First-principles data

Within DFT-r2SCAN, CaNi2O4 (space group Pbcm, #57) is found to have a shear modulus of 84 GPa and a Young's modulus of 214 GPa.

Bi2MnTiO6 (space group R3, #146) was studied in r2SCAN+U, where its shear modulus equals 27 GPa and its Young's modulus equals 73 GPa.

Cs5Ta2Nb3O10F10 (space group I4/m, #87) was studied in DFT-r2SCAN, where its shear modulus equals 30 GPa and its Young's modulus equals 78 GPa.

zinc silicate-II was studied in DFT-r2SCAN, where its shear modulus equals 47 GPa.

HgGa4As4Te (space group P1) was studied in r2SCAN+rVV10, where its shear modulus equals 36 GPa and its Young's modulus equals 91 GPa.

Sb4O4BrF3 (space group Pc, #7) was studied in r2SCAN+rVV10, where its shear modulus equals 13 GPa and its Young's modulus equals 33 GPa.

Within r2SCAN+rVV10, Pt3HfS8 (space group P-3m1) is found to have a shear modulus of 25 GPa and a Young's modulus of 62 GPa.

Within DFT-r2SCAN, CeTiN2 (space group R-3m, #166) is found to have a shear modulus of 125 GPa and a Young's modulus of 313 GPa.

Tl4TiSnO6 (space group P21/c, #14) was studied in r2SCAN+U, where its shear modulus equals 19 GPa and its Young's modulus equals 47 GPa.

Within DFT-PBEsol, ThHfN2 (space group R-3m, #166) is found to have a shear modulus of 144 GPa and a Young's modulus of 355 GPa.

Cs3Bi2NbV2O12 (space group C2/c, #15) was studied in DFT-r2SCAN, where its shear modulus equals 22 GPa and its Young's modulus equals 54 GPa.

Within r2SCAN+U, MnTcO3 (space group Pnma, #62) is found to have a shear modulus of 85 GPa and a Young's modulus of 224 GPa.

MgAg3 (space group R-3m, #166) was studied in DFT-r2SCAN, where its shear modulus equals 26 GPa and its Young's modulus equals 72 GPa.

Within r2SCAN+U, Ba10HgPtV6O24 (space group P3, #143) is found to have a shear modulus of 25 GPa and a Young's modulus of 65 GPa.

Within DFT-r2SCAN, BeGaNS (space group P3m1) is found to have a shear modulus of 89 GPa and a Young's modulus of 221 GPa.

Within r2SCAN+U, Cs4FeRuO6 (space group P2/c, #13) is found to have a shear modulus of 19 GPa and a Young's modulus of 50 GPa.

Within DFT-r2SCAN, BaPb14Ti16SnO48 (space group P4mm) is found to have a shear modulus of 43 GPa and a Young's modulus of 108 GPa.

Within DFT-r2SCAN, Hf3Pd (space group Cmcm, #63) is found to have a shear modulus of 36 GPa and a Young's modulus of 99 GPa.

MgCd2Te3 (space group Cc, #9) was studied in r2SCAN+rVV10, where its shear modulus equals 13 GPa and its Young's modulus equals 36 GPa.

Within DFT-r2SCAN, FeAl4N5 (space group I-4, #82) is found to have a shear modulus of 113 GPa and a Young's modulus of 285 GPa.

InGa2N3 (space group Cmc21, #36) was studied in r2SCAN+rVV10, where its shear modulus equals 90 GPa and its Young's modulus equals 231 GPa.

Sc2BS (space group R-3m, #166) was studied in DFT-r2SCAN, where its shear modulus equals 60 GPa and its Young's modulus equals 153 GPa.

Within r2SCAN+rVV10, Cd4ZnTe5 (space group R3m, #160) is found to have a shear modulus of 15 GPa and a Young's modulus of 40 GPa.

Ta3V6WGe2 (space group P3m1, #156) was studied in DFT-PBEsol, where its shear modulus equals 81 GPa and its Young's modulus equals 215 GPa.